Within rev-vdW-DF2, the reaction Rh(C2H4)2(Cp)* → Rh(C2H4)(Cp)* + C2H4* on Rh(111) precovered with 12.7 H per nm² (1.57 nm² cell) (remark: this method missed its lab check on clean surfaces' barriers; only an estimate, as no saddle converged) is found to have an Ea from the adsorbed reactant of 1.22 eV and a change in transition-state energy from the clean surface, with both energies relative to the gas of 0.00 eV.
Within DD-RSH-CAM, Bi substituting for Mg in Mg1 Se8 Zn7 (F-43m, #216) (chemically ordered alloy) is found to have a dNN(Bi–Se) at q = +1 of 2.75 Å, a Bi dopant offset from the lattice site at q = +1 of 0.06 Å, a dNN(Bi–Se) at q = 0 of 2.74 Å and a Bi dopant offset from the lattice site at q = 0 of 0.78 Å.
Within HSE06, Rh on Ti's site in tetragonal SrTiO3 (I4/mcm) (net spin 1 μB at charge 0 and 0 μB at charge -1) (remark: depends on the cell's size; may include a distortion of the host itself) is found to have a transition level ε(0/−1) measured from the VBM of 1.27 eV and a transition level ε(0/−1) measured down from the CBM of 2.09 eV.
the reaction Pt(CH2)(CH3)2(Cp)* → Pt(CH3)2(Cp)* + CH2* on Pt(111) was studied in rev-vdW-DF2 (remark: this method puts whole depositions too far uphill; an adsorbate's ring lies on the surface, and has nearly left its metal), where its ΔrE for separately adsorbed species equals -0.49 eV.
Within PBEsol, chemical (antisite) disorder in lutetium monosilicide (Cmcm, #63) (LRO parameter 0.75, ordered = 1, random = 0) (remark: the lattice partly rebuilt itself on relaxing; a cell changed shape, which a film might not allow; not fully relaxed) is found to have a typical Lu–Lu nearest-neighbor distance of 3.30 Å, a typical nearest-neighbor distance from Lu to Si of 2.80 Å and a typical Si–Si nearest-neighbor distance of 2.43 Å.
Interstitial B in Ni (Fm-3m) (ferromagnetic, most stable site, B next to 6 Ni) was studied in RPBE, where its Bader charge on B equals -0.09 e, its boron atomic volume V from Bader partitioning equals 6.4 Å³, its magnetic moment on the B atom equals 0.03 μ_B and its total magnetic moment difference M_defect − M_perfect equals -2.3 μ_B.
Within LAK with a full core hole on r2SCAN geometries, an O atom (neighbours Ga at 1.87 Å (which has 4 O), Zn at 1.98 Å (4 O), Zn at 2.00 Å (4 O), Zn at 2.09 Å (4 O)) in amorphous Ga-Zn-O with Ga:Zn = 1:2 (quenched, defect-free, sample ID 2, 1 eV broadening applied, energy calibrant: measured ZnO peak) (remark: not checked against measurements; a learned potential made the glass) is found to have a X-ray absorption cross section at the single peak of the oxygen K edge of 1.34 Mb.
Within HSE06 + transition-state theory with r2SCAN prefactors, interstitial H in amorphous In-Ga-Zn oxide (In:Ga:Zn = 2:2:1) (168-atom sample no. 2) (remark: a learned potential made the glass; the activation energy is too high, to judge by measurements) is found to have a log10 D (cm²/s) at 100 °C, q = +1 of -19.9.
A Ga atom (bonded to 4 O; 3.10 Å from the defect) at an O vacancy (charge +2; the missing O was bonded to 2 Ga; nearest metals Ga at 1.6 Å, Ga at 2.7 Å, Zn at 2.8 Å, Ga at 3.1 Å and In at 3.5 Å) in amorphous In-Ga-Zn oxide (In:Ga:Zn = 1:3:2) was studied in r²SCAN (remark: not checked against measurements; a learned potential made the glass; includes a lasting rearrangement of the glass; without the cell's charged background, about 0.2 eV higher per unit of positive charge; with the core hole its sign may differ), where its Ga 1s binding energy shift in the initial-state approximation, relative to the Ga mean in the pristine film equals -0.04 eV and its change in the atom's initial-state Ga 1s binding energy on introducing the defect equals 0.01 eV.
Within r2SCAN+rVV10, a free-standing (010) film of 6 cation layers cut from antipolar orthorhombic (Pbca) Hf0.5Zr0.5O2 (indexed on a 10.0 × 5.2 × 5.1 Å cell, Hf and Zr in alternate planes, at -3% biaxial strain, bare) (remark: this method missed its lab check) is found to have a percentage change from bulk in the separation of cation layers 1 and 2 (labelled from the surface inwards, mean of upper and lower faces) of 0.3 %.
The reaction Ge (second layer) + Si (top layer) → Ge (top layer) + Si (second layer) (direct exchange between the top two layers; the two bonded atoms swap places directly, with no adatom or vacancy to help) on biaxially strained (−3.0%) clean Si(001)-(2×1) (surface cell area 2.22 nm²) was studied in HSE06-D3(BJ)//r2SCAN+rVV10 (remark: not checked against measurements; a bare dimer is flat rather than buckled in some state; its electronic state is in doubt; may be too high, as neighbouring dimers tilt alike at a saddle), where its highest minimum-to-saddle barrier equals 1.61 eV and its back-reaction barrier (largest minimum-to-saddle climb) equals 1.97 eV.
Within r²SCAN, a single Si vacancy in the near-interface region of HfSiO4 on (001)-oriented Si (0.4 Å into the Si from interface 1, the upper (001) face of Si against HfSiO4, at a site bonded to 2 O + 2 Si) (remark: one site in one model; one charge is only metastable; includes a wider rearrangement of the stack; not converged with the cell's size; the same calculation in HSE06 missed its lab check) is found to have a trap energy ET − EV for the 0/-1 transition, referenced to the Si valence band of 1.15 eV and a trap energy ET − EV for the 0/-2 transition, referenced to the Si valence band of 0.89 eV.
the reaction Ir(MeCp)(cod)* → Ir(MeCp)* + cod* on Ir(100) (cod: 1,5-cyclooctadiene) was studied in harmonic transition-state theory on rev-vdW-DF2 (remark: this method missed its lab check on barriers; the path may rise further; only an estimate, as no saddle converged), where its log10 of the forward rate constant in s⁻¹ at 200 °C equals -2.1, its log10 of the forward rate constant in s⁻¹ at 300 °C equals 0.6, its log10 of the forward rate constant in s⁻¹ at 400 °C equals 2.5, its log10 of the site-normalized backward rate constant in s⁻¹ at unit coverages, 300 °C equals -30.5 and its base-10 logarithm of the reactive sticking coefficient at 300 °C equals -2.6.
Ir substituting for Zn in wurtzite zinc oxide (total magnetic moment 2 μB for q = +1 and 3 μB for q = 0) was studied in HSE06, where its configuration coordinate displacement ΔQ for the +1/0 transition equals 8.34 amu^½ Å and its maximum displacement of any atom between the q = +1 and q = 0 geometries equals 0.84 Å.
Within PBEsol ΔSCF on HSE06 geometries, a Ge atom (bonded to 4 Si at 2.39 to 2.40 Å; 3.8 Å from the defect's centre; 6.2 Å into the Si0.75Ge0.25 from the other interface) at a Ge vacancy (charge 0; 7.6 Å into the Si0.75Ge0.25 from the interface) in a stack of heteroepitaxial Si0.75Ge0.25 on Si(001) constrained to the substrate's in-plane lattice constant (remark: atoms' shifts narrowly missed their lab check; one small model of the interface) is found to have an EB(Ge 2p) − ⟨EB⟩(Ge 2p inside defect-free Si0.75Ge0.25) of -0.11 eV, a ΔE_init(Ge 2p) relative to the mean binding energy inside defect-free Si0.75Ge0.25 of -0.07 eV and a core-hole relaxation part of the Ge 2p chemical shift with respect to the mean line inside the defect-free Si0.75Ge0.25 of -0.04 eV.
cobalt interstitial in amorphous Sc2O3 (charge q = 0, average of all cells) was studied in r²SCAN (remark: a learned potential made the glass), where its q_Bader(Co) at the starting point of migration equals 0.30 e, its total spin moment at the initial state (IS) of the hop equals 1 μ_B, its minimum Co–neighbour separation at the beginning of the migration path equals 1.87 Å and its host strain energy at the start of the migration path equals 1.17 eV.
A Zn atom (neighbours O at 1.95, 1.98 and 2.02 Å; H at 1.75 Å; nearest metal Zn at 3.11 Å; 1.75 Å from the defect) at interstitial H (charge -1; as H on metal; nearest metals Zn at 1.7 Å, In at 1.9 Å, Zn at 2.9 Å, Zn at 3.4 Å and Ga at 3.5 Å) in amorphous InGaZnO_x (In/Ga/Zn molar ratio 2/1/3) was studied in HSE06 ΔSCF on r2SCAN geometries (remark: not checked against measurements; a learned potential made the glass; usually not the lowest form at this charge; includes a lasting rearrangement of the glass; without the cell's charged background, about 0.2 eV higher per unit of positive charge), where its XPS chemical shift ΔEb of the Zn 2p level relative to its mean in the defect-free film equals 0.66 eV.
An ordered monolayer of the alcohol C8H18O (R-OH → RO* + H*, R = octyl, H* on a surface anion) on clean rutile GeO2(110) (molecules packed at 4.2 per nm², 3 to a cell) was studied in BEEF-vdW on rev-vdW-DF2 geometries (remark: not checked against measurements; sensitive to the slab's thickness; protons moved, so the layer isn't quite the equation's product), where its SAM formation energy per molecule vs the unfunctionalized surface and gas-phase precursor (negative if exothermic) equals -1.30 eV.
One N2 molecule in a-SiO_x with x = 1.75 (simulation cell: Si40O70) (at one cell's bottleneck, in a ring of 7 Si and 7 O atoms, centred 1.96 Å from the nearest atom of the undisturbed glass, closest contact N to O 2.54 Å) was studied in r2SCAN+rVV10 (remark: the glass is a bond-switching model), where its diffusion jump length λ equals 9.1 Å, its max. net displacement of a matrix atom in the diffusion jump equals 0.0 Å, its single-hop migration barrier from the shallower site (coarser settings) equals 1.23 eV and its barrier height of that single hop above the lower of its two minima, at coarser numerical settings equals 1.29 eV.
Within PBEsol, randomly distributed substitutional Ni on Al sites in trinickel aluminide (Pm-3m, #221) (48% Al-site defects, equivalent to 12.0 in every 100 lattice sites, spins initialized ferromagnetically) is found to have a mass density of 8.54 g/cm³ and a volumetric strain with respect to the ideal crystal with an equal number of sites (error bar of at least 0.5 percentage points) of -2.3 %.
Within r²SCAN, interstitial H in non-crystalline In-Zn oxide of metal ratio In:Zn = 5:1 (sample #5 (174 atoms), Fermi level at the CBM, relative to ½H2) (remark: a learned potential made the glass; the activation energy is too high, to judge by measurements) is found to have a sum of the lowest formation energy and the long-range migration barrier, charge +1 of -0.41 eV.
The band of the wag of BH2 bonded to B and N (mixed with the twist of BH2 bonded to B and N; the higher in wavenumber of 2 such; one mode per cell) at the reacting site after the step N-H* + B2H6 → N-B2H5* + H2 on (0001) surface of β-Si3N4 bearing 6.0 NH2 and 6.0 NH per square nanometer (1.5 nm² supercell) was studied in PBEsol (remark: such values missed their lab check in r2SCAN+rVV10; the product may have lower forms), where its harmonic vibrational wavenumber ν̃ equals 1052 cm^-1.
Within r2SCAN + harmonic transition-state theory, a vacant oxygen site near the boundary between amorphous SiO2 and the (-201) face of β-phase Ga2O3 (5.1 Å into the amorphous SiO2 from interface 1, total charge +1, reaction: Si-H-Si → Si-Si + H on a nearby anion) (remark: one path at one site in one model; only H's modes are counted; no tunnelling; not checked against measurements) is found to have a hydrogen/deuterium rate ratio of the forward reaction at 125 °C of 2.0 and a hydrogen/deuterium rate ratio of the forward reaction at 400 °C of 1.6.
Within PBEsol on r2SCAN geometries, nickel interstitial in amorphous As2Se3 (q = +2, EF = Eg/2 above the VBM, average of the lowest-energy sites of all cells) (remark: not checked against measurements; a learned potential made the glass; the guest binds to a flaw of the glass in some cells) is found to have an E_sol vs. bulk Ni of 0.64 eV and a solution energy relative to an isolated Ni atom of -4.82 eV.
Within r²SCAN, an In atom (neighbours O at 2.13, 2.19, 2.20, 2.23 and 2.25 Å; H at 1.79 Å; nearest metal In at 2.93 Å; 1.79 Å from the defect) at an O vacancy holding two H (charge 0; as two H on metals; the missing O was bonded to 1 In, 2 Ga and 1 Zn; nearest metals Ga at 1.7 Å, Zn at 1.8 Å, In at 2.2 Å, Ga at 3.1 Å and In at 3.7 Å) in amorphous InGaZnO_x (In/Ga/Zn molar ratio 2/1/1) (remark: such values missed their lab check, which had only other elements; a learned potential made the glass) is found to have a ¹¹⁵In NQCC (C_Q) of 212 MHz and an electric field gradient asymmetry parameter of 0.55.
An In atom (bonded to 6 O; 3.23 Å from the defect) at an O vacancy holding two H (charge 0; as two H on metals; the missing O was bonded to 4 In; nearest metals In at 2.2 Å, In at 2.2 Å, In at 2.2 Å, In at 2.4 Å and In at 3.7 Å) in amorphous In-Ga-O with In:Ga = 3:1 was studied in HSE06 on r2SCAN geometries (remark: such values missed their lab check, which had only other elements; a learned potential made the glass), where its ¹¹⁵In NQCC (C_Q) equals -204 MHz.
Co diffusion along the coincidence interface of Cu(111) with two sheets of 2H-MoS2 (matched at 19:12 surface cells, rotated by 6.6°, MoS2 strained by -0.2% and -0.2%) was studied in RPBE+D4 (remark: the same calculation in r2SCAN missed its lab check; an idealized interface), where its energy difference between substitutional Co and the most stable state of Co there equals 0.00 eV, its relative stability of the Co_Cu–V_Cu pair (energy above the most stable Co state there) equals 0.78 eV and its interstitial or interstitialcy Co defect energy, with the most stable Co state there as zero equals 0.17 eV.
Within DD-RSH-CAM, Sc substituting for Mo in 3R-molybdenum disulfide (remark: this method missed its lab check) is found to have a highest thermodynamically stable charge state of 0.00 e.
adsorbed NH2 on amorphous Ta2O5 at an OH coverage of 4.7 groups per nm² (coverage 0.79 per nm², reacted: NH4 (with H2 from the surface, unbound)) was studied in ωB97M-V//r2SCAN+rVV10 (remark: not checked against measurements; one small patch, and a learned potential made the glass; the surface is metastable, as it has a lower form; other products may be lower), where its energy of reactive adsorption from the gas phase, negative for exothermic adsorption equals -0.60 eV.
Cr substituting for Al in wurtzite aluminum nitride (total magnetic moment 3 μB for q = 0 and 4 μB for q = -1) was studied in HISS + one-dimensional multiphonon theory with HSE06 coupling (remark: such values missed their lab check badly, and real capture can be far faster), where its direct NMP electron capture cross section, 300 K, charge state 0 equals 5.5e-23 cm².
Within PBEsol ΔSCF on r2SCAN+rVV10 geometries, a Si atom (in Cl5Si2; bonded to 2 Cl and Si, and to N of the surface) of the adsorbed product of the step N-H* + Si2Cl6 → N-Si(SiCl3)Cl2* + HCl (SiCl3 = trichlorosilyl) on α-cristobalite SiO2(101) with 4.9 NH2 per nm² (coverage 0.61 per nm²) (remark: its lab check passed, but had no case like this; one of several forms of this termination; the surface is metastable, as it has a lower form; the product may have lower forms) is found to have a BE(Si 2p3/2) relative to E_vac of the surface prior to adsorption (single-line experimental calibration) of 106.92 eV and a ΔEB(Si 2p3/2) relative to the substrate line of 0.12 eV.
Co_6 on clean RuAl(110) (most stable structure located, not reacted with the substrate) was studied in r2SCAN+rVV10 (remark: this method missed its lab check; the program warned about an electronic state; the slab's magnetism may be an artefact; a cluster changed between flat and heaped in this method; the reference is hcp Co, though this method puts fcc lower), where its formation energy per atom with respect to bulk metal equals 0.52 eV.